Computed values

Formula & Symmetry & System & Theory & Remark & Result \\
\hline
atomic O adsorbed on hydroxylated monoclinic HfO2(-111), with 2.3 terminal OH and 2.3 bridging OH per nm² & - & surface concentration 0.76E14 cm-2 & r2SCAN+rVV10 & - & net charge of the adsorbed species by Bader partitioning -0.62 e; adsorption-induced vacuum level shift 0.00 eV; modulus of the adsorbate's Hirshfeld-projected spin magnetic moment 0.00 Bohr magnetons \\
N$_{2}$H$_{4}$(a) → 2 NH$_{2}$(a) over Ir(211) & - & - & harmonic transition-state theory on rev-vdW-DF2 & this method missed its lab check on barriers & log10 of the forward rate constant in s⁻¹ at 200 °C 12.2; log10 of the forward rate constant in s⁻¹ at 300 °C 12.4; log10 of the forward rate constant in s⁻¹ at 400 °C 12.6; log10 of the backward rate constant in site⁻¹ s⁻¹ at 300 °C and unit coverages -9.3; log10 of the reactive sticking probability at 300 °C 0.0 \\
P on Se's site beside a vacancy of Se in the same plane in free-standing monolayer 2H-WSe2 & - & - & rev-vdW-DF2 & a lower bound, as the guest's own compounds aren't counted; not checked against measurements & formation energy of the neutral defect under W-rich conditions, with P from black P 2.47 eV; formation energy of the neutral defect under Se-rich conditions, with P from black P 3.95 eV \\
isolated neutral He–Na atom pair & - & lowest state found, referenced to the free atoms & scalar-relativistic Hartree-Fock & not checked against measurements & potential energy of interaction with the atoms 1.2 Å apart 4.474 eV; potential energy of interaction with the atoms 1.3 Å apart 2.954 eV; potential energy of interaction with the atoms 1.4 Å apart 1.986 eV; potential energy of interaction with the atoms 1.5 Å apart 1.369 eV; potential energy of interaction with the atoms 1.6 Å apart 0.975 eV; potential energy of interaction with the atoms 1.8 Å apart 0.555 eV \\
a-Al$_{2}$O$_{3}$ with a surface OH coverage of 7.2 per nm² & - & MoO2Cl2 adsorbed on a full inhibitor layer of HCOOH (bound by HCOOH + OH* → CHO2* + H2O; 4.5 per nm²), less one molecule per cell,, 1.11 nm² periodic slab, gas held at 10 Pa & transition-state theory on rev-vdW-DF2//r2SCAN+rVV10 & not checked against measurements; one patch of a glass that a learned potential made; the slab has a lower form; with estimated vibrations & log10 of the equilibrium fractional coverage by the intact molecule at 400 °C, ignoring reactions -8.7 \\
trisilylamine adsorbed on Mo(110), with half a layer of O in threefold hollows (2×1) & - & intact molecule, surface coverage 0.89 nm^-2 & rev-vdW-DF2 & not checked against measurements; at best metastable, as a reacted form is lower in r2SCAN+rVV10 & E$_{slab}$+ads − E$_{slab}$ − E$_{ads}$,free -0.91 eV \\
gaseous GeClI3 & - & name: chlorotriiodogermane & PBE0-D3(BJ)//ωB97X-D3(BJ) & not checked against measurements & adiabatic IP 9.18 eV; AEA 2.64 eV \\
otherwise bare In$_{0.5}$Ga$_{0.5}$P(110) & - & reaction H* + H* → H2(g) (recombinative desorption) at two bonded surface atoms (Ga-H and P-H), 1.36 nm² supercell & r2SCAN+rVV10 & one random arrangement of the alloy & zero-point energy correction to the activation energy -0.10 eV; ΔZPE of reaction (to separated products) -0.14 eV \\
Si$_{3}$Ge (P-4m2) doped with bismuth to 7.5×10²⁰ cm⁻³ (2.08% of the silicon sites) & - & ordered alloy, periodic array of neutral dopants, site beside 2 Si and 2 Ge, at the undoped r2SCAN lattice, site symmetry mm2, no spin-orbit coupling & HSE06 on r2SCAN geometries & not checked against measurements; another form is close in energy, and other methods may prefer it & energy of the conduction valley at 0.33 of the way from Γ to Z relative to the band edge (undoped host) 0.179 eV; change on doping in the energy of the conduction valley at 0.33 of the way from Γ to Z relative to the band edge -0.062 eV \\
isolated neutral Mo–Ba atom pair & - & lowest electronic state found, head-on collision, vs. center-of-mass energy & scalar-relativistic Hartree-Fock & not checked against measurements & minimum internuclear distance at a collision energy of 3 eV 2.366 Å; minimum internuclear distance at a collision energy of 10 eV 1.881 Å; minimum internuclear distance at a collision energy of 30 eV 1.567 Å; minimum internuclear distance at a collision energy of 100 eV 1.260 Å; minimum internuclear distance at a collision energy of 300 eV 0.985 Å; minimum internuclear distance at a collision energy of 1000 eV 0.716 Å \\
reactant complex of the gas-phase reaction Al(CH3CH(CH3)O)(CH3)2 + cyclo[NHSiH2NHSiH2] → Al(NHSiH2NHSiH2CH3)(CH3CH(CH3)O)(CH3) & - & singlet; second reactant: a molecular model of a silazane ring of two Si; surface modeled: silicon nitride & ωB97M-V//ωB97X-D3(BJ) & not checked against measurements; a structure keeps a stray imaginary mode & enthalpy relative to the separated reactants at 298 K -93.3 kJ mol⁻¹ \\
α-quartz SiO2 & P3221 & As on Si's site next to F on O's site, charge +1, spin 1/2, about C1 symmetry & HSE06 & this charge is never the stable one & summed spin population Σρ(As) 0.41 electrons; summed spin population Σρ(F) 0.00 electrons; summed spin population Σρ(O) 0.59 electrons; summed spin population Σρ(Si) 0.01 electrons \\
a-Si$_{3}$N$_{4}$ surface bearing 4.3 NH$_{2}$ groups and 4.3 NH groups per nm² & - & reaction Mo(CO)6 → Mo(CO)5* + CO at a full inhibitor layer of methanesulfonic acid (bound by MeSO3H + NH2* → CH3SO3* + NH3; 3.4 per nm²), less one molecule per cell,, surface cell area 1.16 nm² & r2SCAN+rVV10 & one patch of a glass that a learned potential made; the slab has a lower form & Mo–N distance between the reacting atoms in the transition state 3.16 Å; Mo–C distance between the reacting atoms in the transition state 2.92 Å \\
polar orthorhombic ZrO$_{2}$ (space group 29) with a cation-site Ti fraction of 6.25% & - & biaxially strained (+1%) (111) film, one Zr$_{30}$Ti$_{2}$O$_{64}$ special quasi-random supercell, monodomain state, direction 1 the long axis and direction 3 the polar axis, with P measured from fluorite & r2SCAN+rVV10 & not checked against measurements & out-of-plane d$_{33}$,f of a substrate-clamped film -1.97 pm/V \\
amorphous In-Ga-O with In:Ga = 1:5 & - & Ga atom (bonded to 4 O; 2.35 Å from the defect) at an O vacancy holding one H (charge +1; as H on metal; the missing O was bonded to 3 Ga; nearest metals Ga at 2.0 Å, Ga at 2.2 Å, Ga at 2.7 Å, Ga at 3.0 Å and Ga at 3.3 Å) & r²SCAN & not checked against measurements; a learned potential made the glass; includes a lasting rearrangement of the glass; without the cell's charged background, about 0.2 eV higher per unit of positive charge; with the core hole its sign may differ & Ga 1s binding energy shift without final-state effects, relative to the Ga average in the defect-free film 0.94 eV; Ga 1s binding energy shift in the initial-state approximation, relative to the same atom without the defect 0.68 eV \\
an isolated pair of neutral N and Lu atoms & - & lowest electronic state found, spin-unrestricted & scalar-relativistic CCSD(T) & unlike r2SCAN's & net number of unpaired electrons at 1.6 Å 2 \\